{"formula": "Nb2Co2GaBi", "sg": "I-42d", "case": "neutral Nb-on-Ga antisite, 24-atom cell, from the pure elements", "xc": "optB88-vdW", "remark": "doubtful: it includes the strain energy of another functional's geometry", "energy of formation [eV]": 3.0}
{"formula": "CsRu2As2", "sg": "I4/mmm", "case": "neutral O interstitial, 25-atom cell, from the pure elements", "xc": "DFT (PBEsol)", "energy of formation [eV]": -2.0}